Simulation summary

Crystal	System	Theory	Remark	Result
Ta(CH₃)₂Cl₂(ads) → Ta(CH₃)₂Cl(ads) + Cl(ads) on Si-terminated TaSi₂(101̄2)	-	RPBE//rev-vdW-DF2	the surface itself rearranges	activation barrier from the adsorbed reactant 0.61 eV
elementary step Ta(NH)Cl₅(ad) → TaCl₅(ad) + NH(ad) on ε-TaN(101̄1) terminated by N atoms	-	RPBE//rev-vdW-DF2	further bonds break past the saddle	activation barrier from the adsorbed reactant 1.12 eV
CH₂C(O)CHCCHC(ads) → CHC(O)CHCCHC(ads) + H(ads) on the Ru(0001) surface	-	RPBE//rev-vdW-DF2	-	activation barrier from the adsorbed reactant 0.90 eV
the reaction SiCl3I* → SiCl2I* + Cl* on Si-terminated MnP-type RhSi(011) (axes b < a < c)	-	optB88-vdW//rev-vdW-DF2	the same calculation in rev-vdW-DF2 missed its lab check; further bonds break past the saddle	activation barrier from the adsorbed reactant 0.29 eV; energy of the transition state relative to the gas-phase reactant -0.47 eV
reaction Rh(hfac)(CO)* → Rh(hfac)* + CO* on Rh(111)	hfac: hexafluoroacetylacetonate	RPBE//rev-vdW-DF2	-	activation barrier from the adsorbed reactant 0.56 eV
CHCHCCH(ads) → C₂H₂(ads) + CHC(ads) on Mo(110)	-	RPBE//rev-vdW-DF2	-	activation barrier from the adsorbed reactant 0.46 eV
the reaction cyclo[CH(SiH)CHCHCHCH]* → cyclo[CH(Si)CHCHCHCH]* + H* on Si-terminated NiSi2(111)	-	r2SCAN+rVV10//rev-vdW-DF2	the same calculation in rev-vdW-DF2 missed its lab check	activation barrier from the adsorbed reactant 0.85 eV
the reaction SiFI2* → SiFI* + I* on Si-terminated C54-TiSi2(111)	-	RPBE//rev-vdW-DF2	-	activation barrier from the adsorbed reactant 0.05 eV
Al(CH₃)₃* dissociation to Al(CH₃)₂* and CH₃* on the Al-terminated θ-CuAl₂(001) surface at an acac precoverage of 1.6 nm⁻²	1.83 nm² cell, acac: acetylacetonate	optB88-vdW//rev-vdW-DF2	the same calculation in rev-vdW-DF2 missed its lab check on clean surfaces' barriers; the surface itself rearranges	activation barrier from the adsorbed reactant 0.51 eV
the reaction Ir(CO)3* → Ir(CO)2* + CO* on Ir(211)	-	optB88-vdW//rev-vdW-DF2	the same calculation in rev-vdW-DF2 missed its lab check	activation barrier from the adsorbed reactant 0.07 eV
AlH(CH₃)₂Br* dissociation to AlH(CH₃)Br* + CH₃* on Al₃Ta(110)-Al	-	RPBE//rev-vdW-DF2	the barrier may be too low, as DFT didn't follow the whole path	activation barrier from the adsorbed reactant 0.84 eV
CH₃N(CH)CH₂CN(CH₂)CH₃(ads) → CH₃N(CH)CH₂CN(CH)CH₃(ads) + H(ads) on the Co(0001) surface	-	r2SCAN+rVV10//rev-vdW-DF2	the same calculation in rev-vdW-DF2 missed its lab check; its magnetic state may differ from rev-vdW-DF2's; the program warned about an electronic state	activation barrier from the adsorbed reactant 0.74 eV
the reaction SiH2Br* → SiHBr* + H* on W(110)	-	rev-vdW-DF2	this method missed its lab check	activation barrier from the adsorbed reactant 0.03 eV
the reaction SiC* → C* + Si* on Ni-terminated δ-Ni2Si(100) (axes b < a < c)	-	rev-vdW-DF2	this method missed its lab check; the surface itself rearranges	activation barrier from the adsorbed reactant 0.33 eV
splitting of CH₃CH* into CH₃* + CH* on the mixed nitrogen/titanium-terminated TiN(100) surface	-	optB88-vdW//rev-vdW-DF2	the same calculation in rev-vdW-DF2 missed its lab check	activation barrier from the adsorbed reactant 1.31 eV
SiCl₃OH* → SiCl₂OH* + Cl* on the Si-terminated tetragonal MoSi₂(112) surface	-	rev-vdW-DF2	this method missed its lab check	activation barrier from the adsorbed reactant 0.68 eV; energy of the transition state relative to the gas-phase reactant 0.13 eV
reaction Ru(Me-amd)* → Ru* + Me-amd* on Al-terminated RuAl(100)	Me-amd: N,N'-dimethylacetamidinate	optB88-vdW//rev-vdW-DF2	the same calculation in rev-vdW-DF2 missed its lab check	activation barrier from the adsorbed reactant 0.48 eV
SiI₂N(C(CH₃)(NCH₃))(CH₃)* → Me-amd* + SiI₂* on the Si-terminated CoSi₂(111) surface	Me-amd: N,N'-dimethylacetamidinate	optB88-vdW//rev-vdW-DF2	the same calculation in rev-vdW-DF2 missed its lab check	activation barrier from the adsorbed reactant 0.72 eV
SiI₂OC(CH₃)(CHC(CH₃)(O))_ad → SiIOC(CH₃)(CHC(CH₃)(O))_ad + I_ad on RuSi(110) (CsCl prototype, Ru/Si termination)	-	RPBE//rev-vdW-DF2	-	activation barrier from the adsorbed reactant 0.37 eV
reaction Ni(CH2CHCH2)(Cp)* → Ni(cyclo[CCHCHCHCH])(CH2CHCH2)* + H* on Ni(111)	-	RPBE//rev-vdW-DF2	the reactant is unbound in this method, so this means little	activation barrier from the adsorbed reactant 0.42 eV
surface reaction CH₃N(CH₃)CH₂CHN(CH₃)CH₃_ads → CH₃N(CH₃)CH₂CN(CH₃)CH₃_ads + H_ads on NiAl(110), Al/Ni termination	-	r2SCAN+rVV10//rev-vdW-DF2	the same calculation in rev-vdW-DF2 missed its lab check	activation barrier from the adsorbed reactant 0.90 eV
fragmentation of adsorbed SiClCH₃ into CH₃ and SiCl adspecies on Si-terminated t-WSi₂(112)	-	r2SCAN+rVV10//rev-vdW-DF2	the same calculation in rev-vdW-DF2 missed its lab check; the surface itself rearranges; a much lower path may exist	activation barrier from the adsorbed reactant 1.26 eV
N(CH₃)₃ loss from surface-bound Al(N(CH₃)₃), with both fragments remaining adsorbed, on Al/Co-terminated CoAl(110)	-	rev-vdW-DF2	this method missed its lab check	activation barrier from the adsorbed reactant 1.04 eV
SiI₃* → SiI₂* + I* step on the Si-terminated IrSi(011) slab (axes b < a < c)	-	RPBE//rev-vdW-DF2	the saddle has no imaginary mode on a rigid slab	activation barrier from the adsorbed reactant 0.00 eV
CH₂CH* dissociation to CH₂* + CH* on Mo₅Si₃(110)-Si	-	rev-vdW-DF2	this method missed its lab check	activation barrier from the adsorbed reactant 0.98 eV
reaction cyclo[CH(SiCl)CHCHCHCH]* → cyclo[CH(Si)CHCHCHCH]* + Cl* on Ni/Si-terminated NiSi(010) (axes b < a < c)	-	optB88-vdW//rev-vdW-DF2	the same calculation in rev-vdW-DF2 missed its lab check; the top lies below the separated reactants or products	activation barrier from the adsorbed reactant 0.47 eV
AlClI₃(ads) → AlClI₂(ads) + I(ads) on Al-terminated Al₃Ti(110)	-	optB88-vdW//rev-vdW-DF2	the same calculation in rev-vdW-DF2 missed its lab check; a bond is so stretched that an adsorbate may be little more than its pieces; further bonds break past the saddle	activation barrier from the adsorbed reactant 0.01 eV
surface reaction AlHCl_ads → AlH_ads + Cl_ads on IrAl(110), Al/Ir termination	-	r2SCAN+rVV10//rev-vdW-DF2	the same calculation in rev-vdW-DF2 missed its lab check; a bond is so stretched that an adsorbate may be little more than its pieces	activation barrier from the adsorbed reactant 1.27 eV